Computed values

1. nitrogen substituting for oxygen in amorphous InGaZnO<sub>4</sub> with a low density of 4.75 g/cm³, O site originally coordinated by Ga (1.83 Å) and two In (2.10 and 2.21 Å): r²SCAN (remark: a learned potential made the glass; not checked against measurements, and a related check on crystals missed; the RPA puts such levels lower in energy; one site in one model) transition level (+/-) below E<sub>c</sub> 0.85 eV